Calculated properties

Al2PAs (P3m1, #156)
functional: r²SCAN
lattice constant a: 3.936 Å
lattice constant c: 19.41 Å

Ca2BiNbO6 (Amm2, #38), point defect Ta(Nb), 1-in-4 replacement
functional: HSEsol
theoretical widest band gap in the vicinity of the Fermi level: 4.262 eV
theoretical gap between the highest occupied and lowest unoccupied levels: 4.262 eV

Pb2Sb3AsO12 (P312, #149)
functional: SevenNet-l3i5 (machine-learned potential)
remark: doubtful: the cell and its end members may not have kept one structure
enthalpy of mixing ΔH_mix from the P-31m end members PbAs2O6 and PbSb2O6: 13.31 meV atom⁻¹

Ti3W3Al2C4 (P-3m1, #164)
functional: SevenNet-0 (machine-learned potential)
bulk modulus: 176 GPa